ωB97M-V//ωB97X-D3(BJ) predicts that the gas-phase dissociative electron attachment e⁻ + TaF3(NH2) → TaF3 + NH2⁻ (remark: not checked against measurements) has a thermodynamic threshold (T = 0 K) of 2.99 eV.

CCSD(T)//ωB97X-D3(BJ) gives Pd(CO)⁻ formation through loss of neutral CO in DEA to gaseous Pd(CO)2 (remark: not checked against measurements) a thermodynamic threshold (T = 0 K) of 0.86 eV.

r2SCAN-D4//ωB97X-D3(BJ) gives the gas-phase dissociative electron attachment e⁻ + SnF4(AsH3) → SnF3(AsH3)⁻ (as loosely held pieces) + F (remark: not checked against measurements) a thermodynamic threshold (T = 0 K) of 0.73 eV.

B2GP-PLYP-D3(BJ)//ωB97X-D3(BJ) gives the gas-phase dissociative electron attachment e⁻ + Mo(O)H → MoO⁻ + H (remark: not checked against measurements; a ground state's spin is unsure) a thermodynamic threshold (T = 0 K) of 1.88 eV.

PBE0-D3(BJ)//ωB97X-D3(BJ) predicts that the gas-phase dissociative ionization e⁻ + TeBr(NH2) → Te(NH2) + Br⁺ + 2 e⁻ (remark: not checked against measurements) has a thermodynamic threshold (T = 0 K) of 14.08 eV.

PBE0-D3(BJ)//ωB97X-D3(BJ) gives the gas-phase ion-pair formation e⁻ + i-C3F7I → CF3CFI⁻ + CF3⁺ + e⁻ (parent molecule: heptafluoro-2-iodopropane) (remark: not checked against measurements) a thermodynamic threshold (T = 0 K) of 10.49 eV.

B2GP-PLYP-D3(BJ)//ωB97X-D3(BJ) gives the gas-phase ion-pair formation e⁻ + GeMeF3 → GeMeF2⁺ + F⁻ + e⁻ (remark: not checked against measurements) a thermodynamic threshold (T = 0 K) of 10.41 eV.

PBE0-D3(BJ)//ωB97X-D3(BJ) gives the gas-phase dissociative ionization e⁻ + ZnEt(CF3) → ZnEt⁺ + CF3 + 2 e⁻ (remark: not checked against measurements) a thermodynamic threshold (T = 0 K) of 9.95 eV.